DFT results

Pd diffusion along the coincidence interface of Rh(111) with Ti-terminated TiN(111), matched at 16:13 surface cells, rotated by 13.9°, TiN strained by -0.4% and -0.4% by RPBE (remark: the same calculation in r2SCAN missed its lab check; an idealized interface; metastable, as the host can rebuild around the defect) => E_segr vs the solute in its ground-state site in bulk Rh (<0 = bound) -0.16 eV
Co diffusion along the Σ5 (310)[001] symmetric tilt grain boundary in fcc Rh by PBEsol (remark: the same calculation in r2SCAN missed its lab check) => E_segr vs the solute in its ground-state site in bulk Rh (<0 = bound) -0.19 eV